Computed values

At the r2SCAN+rVV10 level, the etch step (*O)3Ti(OH) + HF(g) + H2O(g) → (*O)3TiF + H2O(g) + H2O(g) (HF replacing OH, with H2O as the proton's relay; Ti in place of the reacting Si atom) on α-cristobalite SiO2(101) with 4.9 single silanols per nm² (1.63 nm² cell) shows a r(Ti–F) (newly formed bond, product) of 1.76 angstrom. According to r2SCAN+rVV10, the etch step *Ti + *OH + HF(g) → *Ti-F + H2O(g) (HF turning OH into H2O) on TiN(111), with a full layer of O in the places of the next N, and H on one O in three (periodic surface cell, 0.93 nm² in area) has a length of the Ti–F bond formed in the reaction, in the product geometry of 2.13 angstrom.